DFT (PBE) predicts that a rhombohedral RhCo(11-20) slab in R-3m (film 5.3 angstroms in thickness) has a surface energy of 2.20 J/m².

DFT (PBEsol) gives a tetragonal ordered PbS0.5Se0.5(100) slab in P4/nmm (film 8.6 angstroms in thickness) a surface energy of 0.33 J/m².

revPBE gives a fcc cobalt(111) slab (film 12.0 angstroms in thickness) (remark: doubtful: it includes the strain energy of another functional's geometry) a surface energy of 2.22 J/m². Experimentally, Co (Fm-3m) has a mean surface energy of 2.282 J/m² (high temperature, near melting point).

AM05 gives a cubic SrPtSi(001) slab in P213 (film 13.1 angstroms in thickness) (remark: doubtful: it includes the strain energy of another functional's geometry) a surface energy of 1.32 J/m².

PET-OMat-S (machine-learned potential) gives the (001) surface of RuAl in P213 (9.5 Å film) a surface energy of 1.99 J/m².

PET-OMat-S (machine-learned potential) gives a rhombohedral KO3Br(11-20) slab in R3m (film 18.1 angstroms in thickness) a surface energy of 0.09 J/m².

DFT (r2SCAN) predicts that the (010) surface of PtPdSi2 in Pmn21 (16.7 Å film) (remark: doubtful: it includes the strain energy of another functional's geometry) has a surface energy of 1.67 J/m².

DFT (PBEsol) gives an orthorhombic palladium disulfide(100) slab in Pbca (film 8.3 angstroms in thickness) (remark: doubtful: it includes the strain energy of another functional's geometry) a surface energy of 0.77 J/m².

PET-OMAD-S (machine-learned potential) predicts that a tetragonal SrCu2Sb2(100) slab in P4/nmm (film 9.0 angstroms in thickness) has a surface energy of 0.63 J/m².

DFT (PBE) gives the (11-20) surface of CuPt-ordered Ga2PAs in R3m (5.9 Å film) a surface energy of 0.68 J/m².

PET-MAD-S 1.6 (machine-learned potential) predicts that the (11-20) surface of VSiC2 in P3m1 (6.2 Å film) has a surface energy of 2.40 J/m².

DFT (PBE) gives a tetragonal tetrapalladium sulfide(100) slab in P-421c (film 7.6 angstroms in thickness) a surface energy of 1.27 J/m².

PBE+rVV10L predicts that the (001) surface of rutile GeO2 in P42/mnm (4.3 Å film) (remark: doubtful: it includes the strain energy of another functional's geometry) has a surface energy of 2.32 J/m².

MACE-MPA-0+D3(BJ) (machine-learned potential) predicts that a rhombohedral ordered Mg0.5Zn0.5O(10-10) slab in R-3m (film 5.3 angstroms in thickness) has a surface energy of 2.05 J/m².

MACE-MPA-0+D3(BJ) (machine-learned potential) predicts that the (010) surface of CdZnO2 in Cm (5.1 Å film) has a surface energy of 1.06 J/m².

MACE-MPA-0+D3(BJ) (machine-learned potential) gives a rhombohedral Cd3Hg2S4Se(11-20) slab in R3m (film 6.4 angstroms in thickness) a surface energy of 0.47 J/m².

DFT (PBEsol) gives a monoclinic AgCuSnSe3(010) slab in Cm (film 6.2 angstroms in thickness) a surface energy of 0.36 J/m².

DFT (PBE) gives an Y2Si3N4O3 melilite(100) slab (film 11.5 angstroms in thickness) a surface energy of 2.40 J/m².

PW91 gives a cubic EuZn3(110) slab in Fm-3m (film 7.0 angstroms in thickness) (remark: doubtful: it includes the strain energy of another functional's geometry) a surface energy of 0.64 J/m².

DFT (PBE) predicts that an orthorhombic CoPdAs(010) slab in Pnma (film 7.4 angstroms in thickness) has a surface energy of 1.36 J/m².

DFT (PBEsol) predicts that an orthorhombic PbCdSe2(100) slab in Pmn21 (film 8.1 angstroms in thickness) has a surface energy of 0.29 J/m².

DFT (r2SCAN) gives an orthorhombic ordered PdGe0.5Si0.5(100) slab in Pmn21 (film 3.4 angstroms in thickness) (remark: doubtful: it includes the strain energy of another functional's geometry) a surface energy of 1.18 J/m².

PET-MAD-S 1.6+D3(BJ) (machine-learned potential) predicts that a 6H-zinc sulphide(10-10) slab (film 7.8 angstroms in thickness) has a surface energy of 1.07 J/m².

LDA (VWN) gives a rock-salt zinc oxide(001) slab in Fm-3m (film 6.4 angstroms in thickness) (remark: doubtful: it includes the strain energy of another functional's geometry) a surface energy of 1.00 J/m².